Computed values

## Fe3Ni5 [P2/m]
LDA (VWN) results
density of states within about 0.4 eV of the Fermi level: 1.183 states/eV per atom
spin polarisation near the Fermi level: -32.12 %
largest spin moment on one atom: 2.379 μB

## HfZr7N8 [C2/m], neutral interstitial H, 32-atom cell, from the pure elements
r2SCAN meta-GGA results
defect formation energy: 1.3 eV

## iron mononitride [I-4m2], neutral interstitial B, under +2.4% of biaxial strain in the (001) plane, 32-atom cell
DFT (PBEsol) results
largest shift of a host atom: 1.646 Å

## PtPdSi2 [Pmn21], Ni on the Pd site, 1 in 8
SCAN results
density of states within about 0.4 eV of the Fermi level: 0.271 states/eV per atom

## MgPbO2 [P4/nmm], (100) surface, 8.0 Å film
PBEsol+D3(BJ) results
remark: doubtful: it includes the strain energy of another functional's geometry
surface energy: 1.4 J/m²

## Na3LiI4 [Pm-3m]
r2SCAN meta-GGA results
volume: 32 Å³ per atom

## 1T-chromium ditelluride, 2D slab, 2 layers
RPBE results
net moment: 0.8 μB per atom

## Pt2SSe3 [Cm]
DFT (PBEsol) results
energy of formation: -0.4 eV per atom